First-principles data

Calculations on Ga₄AlSb₃As₂ (Imm2) with optB88-vdW yield an alloy formation enthalpy from the Imm2 parent compounds Ga₄AlSb₅ and Ga₄AlAs₅ of 17.39 meV per atom.